HSE06 run on InGaAl2O6 (Cm), -3% biaxial strain in the (010) plane, other dimensions held finished: computed E_gap = 5.09 eV
GGA-PBEsol run on TlKPb2I6 (P4/mmm) (remark: without LO-TO splitting) finished: highest-frequency Γ mode without LO–TO splitting = 123 cm^-1
GGA-PBEsol run on cubic Fe3O4, ε_biax = -0.8% in the (001) plane finished: maximum site-projected spin moment = 3.342 μB, strain energy per atom = 0.912 meV atom⁻¹, mean in-plane stress σ_∥ (positive = tensile) = -1.920 GPa; vs lab value: unstrained Fe3O4 (Fd-3m): ordered moment 3.82 μB (for Fe, A site, polarized neutron diffraction)
GGA-PBEsol run on InBi (P4/nmm, no. 129) finished: a-axis length = 4.897 Å, lattice parameter c = 4.871 Å, mass per unit volume = 9.206 g/cm3, average nearest-neighbor distance = 3.131 Å, d_min(Bi–any atom) = 3.131 Å; vs lab value: a = 5, c = 4.77 Å (PH4I type (B10))
RPBE run on GeSb2S4, sheet, +0.5% biaxial strain in its plane (remark: doubtful) finished: ionization potential (IP) = 4.92 eV
PBE+D3(BJ) run on WS2 (P6_3/mmc, no. 194), +2.4% uniaxial strain parallel to [11-20] (remark: doubtful) finished: electron effective mass = 0.54 m₀
optB88-vdW run on 1T-HfSe2, ε_biax = -1.6% in the (0001) plane finished: cell volume per atom = 24.8 Å³ per atom
r2SCAN+rVV10 run on ordered GeSe0.5Te0.5, two-dimensional crystal (remark: doubtful) finished: electron effective mass = 0.61 m₀
rVV10 run on ordered GaTe0.25Se0.75 (P3m1, no. 156), +2.25% uniaxial strain parallel to [11-20] (remark: without LO-TO splitting) finished: highest-frequency Γ mode without LO–TO splitting = 277 cm^-1
r²SCAN run on dhcp Al (P63/mmc), +2% biaxial strain in the (0001) plane finished: DOS within ~0.2 eV of E_F = 0.378 states/eV per atom, mean carrier speed at the Fermi energy = 13.57 10⁵ m/s, strain energy per atom = 6.955 meV atom⁻¹, mean in-plane stress σ_∥ (positive = tensile) = 2.986 GPa
rSCAN run on Ca3WO6 (R-3) (remark: doubtful: it includes the strain energy of another functional's geometry) finished: E_f = -3.07 eV/atom; vs lab value: Ca3WO6 (P21/c): formation enthalpy -2933 kJ/mol (298 K)
PET-OMat-S (machine-learned potential) run on zincblende SnC finished: cell volume per atom = 16.4 Å³ per atom